Simulation summary

According to rVV10, CO2 [Pbcn] (at 8 GPa) has a lowest optical phonon at the zone centre (negative if imaginary) of -45.70 cm⁻¹.